Calculated properties

an isolated pair of neutral Ni and Ta atoms, lowest electronic state found, relative to the separate atoms by scalar-relativistic r²SCAN (remark: not checked against measurements) => interatomic potential energy U(r) at r = 0.8 Å 390.5 eV, interatomic potential energy U(r) at r = 0.9 Å 224.0 eV
isolated neutral He–Os atom pair, pair energy minus the sum of the isolated-atom energies, lowest state found by scalar-relativistic Hartree-Fock (remark: not checked against measurements; lacks spin-orbit coupling, which matters here) => interatomic potential energy U(r) at r = 1.2 Å 8.140 eV, interatomic potential energy U(r) at r = 1.3 Å 5.532 eV, interatomic potential energy U(r) at r = 1.4 Å 4.012 eV, interatomic potential energy U(r) at r = 1.5 Å 3.148 eV, interatomic potential energy U(r) at r = 1.6 Å 2.478 eV, interatomic potential energy U(r) at r = 1.8 Å 1.546 eV
an isolated pair of neutral O and K atoms, lowest electronic state found, relative to the separate atoms by scalar-relativistic Hartree-Fock (remark: not checked against measurements) => interatomic potential energy U(r) at r = 0.8 Å 77.25 eV, interatomic potential energy U(r) at r = 0.9 Å 45.75 eV, interatomic potential energy U(r) at r = 1 Å 28.34 eV, interatomic potential energy U(r) at r = 1.1 Å 18.42 eV, interatomic potential energy U(r) at r = 1.2 Å 12.64 eV, interatomic potential energy U(r) at r = 1.3 Å 9.003 eV
isolated neutral Sr–Hg atom pair, pair energy minus the sum of the isolated-atom energies, lowest state found by scalar-relativistic MP2 (remark: not checked against measurements) => interatomic potential energy U(r) at r = 0.45 Å 5002.7 eV, interatomic potential energy U(r) at r = 0.5 Å 3556.2 eV, interatomic potential energy U(r) at r = 0.6 Å 1930.6 eV, interatomic potential energy U(r) at r = 0.7 Å 1132.4 eV, interatomic potential energy U(r) at r = 0.8 Å 686.7 eV, interatomic potential energy U(r) at r = 0.9 Å 422.1 eV
isolated neutral Al–I atom pair, pair energy minus the sum of the isolated-atom energies, lowest state found by scalar-relativistic ωB97M-V (remark: not checked against measurements) => interatomic potential energy U(r) at r = 0.6 Å 772.7 eV, interatomic potential energy U(r) at r = 0.7 Å 476.2 eV, interatomic potential energy U(r) at r = 0.8 Å 293.7 eV, interatomic potential energy U(r) at r = 0.9 Å 186.1 eV, interatomic potential energy U(r) at r = 1 Å 122.4 eV, interatomic potential energy U(r) at r = 1.1 Å 83.12 eV
isolated system of two neutral lanthanum atoms, pair energy minus the sum of the isolated-atom energies, lowest state found by scalar-relativistic MP2 (remark: not checked against measurements) => interatomic potential energy U(r) at r = 0.8 Å 791.4 eV, interatomic potential energy U(r) at r = 0.9 Å 504.9 eV, interatomic potential energy U(r) at r = 1 Å 336.1 eV, interatomic potential energy U(r) at r = 1.1 Å 231.8 eV, interatomic potential energy U(r) at r = 1.2 Å 163.3 eV, interatomic potential energy U(r) at r = 1.4 Å 82.25 eV
isolated neutral N–Mg atom pair, pair energy minus the sum of the isolated-atom energies, lowest state found by scalar-relativistic CCSD(T) (remark: not checked against measurements) => interatomic potential energy U(r) at r = 0.7 Å 82.33 eV, interatomic potential energy U(r) at r = 0.8 Å 53.03 eV, interatomic potential energy U(r) at r = 0.9 Å 35.76 eV, interatomic potential energy U(r) at r = 1 Å 24.53 eV, interatomic potential energy U(r) at r = 1.1 Å 16.68 eV, interatomic potential energy U(r) at r = 1.2 Å 11.07 eV
isolated neutral K–Tl atom pair, pair energy minus the sum of the isolated-atom energies, lowest state found by scalar-relativistic LDA (remark: not checked against measurements; lacks spin-orbit coupling, which matters here) => interatomic potential energy U(r) at r = 1.6 Å 18.14 eV, interatomic potential energy U(r) at r = 1.8 Å 8.880 eV, interatomic potential energy U(r) at r = 2 Å 4.255 eV, interatomic potential energy U(r) at r = 2.2 Å 1.894 eV, interatomic potential energy U(r) at r = 2.4 Å 0.704 eV, interatomic potential energy U(r) at r = 2.6 Å 0.058 eV
isolated neutral Ne–Sr atom pair, pair energy minus the sum of the isolated-atom energies, lowest state found by scalar-relativistic MP2 (remark: not checked against measurements) => interatomic potential energy U(r) at r = 1.8 Å 3.294 eV, interatomic potential energy U(r) at r = 2 Å 1.570 eV, interatomic potential energy U(r) at r = 2.2 Å 0.821 eV, interatomic potential energy U(r) at r = 2.4 Å 0.488 eV, interatomic potential energy U(r) at r = 2.6 Å 0.325 eV, interatomic potential energy U(r) at r = 2.8 Å 0.229 eV
isolated neutral Co–Sb atom pair, pair energy minus the sum of the isolated-atom energies, lowest state found by scalar-relativistic ωB97M-V (remark: not checked against measurements) => interatomic potential energy U(r) at r = 2.2 Å -1.052 eV
isolated neutral Br–Ba atom pair, pair energy minus the sum of the isolated-atom energies, lowest state found by scalar-relativistic LDA (remark: not checked against measurements) => interatomic potential energy U(r) at r = 1.3 Å 78.21 eV, interatomic potential energy U(r) at r = 1.4 Å 54.03 eV, interatomic potential energy U(r) at r = 1.5 Å 36.96 eV, interatomic potential energy U(r) at r = 1.6 Å 24.69 eV, interatomic potential energy U(r) at r = 1.8 Å 9.734 eV, interatomic potential energy U(r) at r = 2 Å 2.010 eV
an isolated pair of neutral Sr and Y atoms, lowest electronic state found, relative to the separate atoms by scalar-relativistic PBE0 (remark: not checked against measurements) => interatomic potential energy U(r) at r = 0.3 Å 9310.7 eV, interatomic potential energy U(r) at r = 0.35 Å 6207.3 eV, interatomic potential energy U(r) at r = 0.4 Å 4343.4 eV, interatomic potential energy U(r) at r = 0.45 Å 3180.0 eV, interatomic potential energy U(r) at r = 0.5 Å 2291.6 eV, interatomic potential energy U(r) at r = 0.6 Å 1241.8 eV